First-principles data

## Si2CN4 [Aea2], Er on C's site
HSE06 results
remark: this charge state isn't settled
shortest Er–N bond length, q = 0: 2.04 angstrom
distance of the Er atom from the lattice site, charge 0: 1.72 angstrom
shortest Er–N bond length, q = -1: 1.99 angstrom
distance of the Er atom from the lattice site, charge -1: 1.83 angstrom
shortest Er–N bond length, q = -2: 2.03 angstrom
distance of the Er atom from the lattice site, charge -2: 1.81 angstrom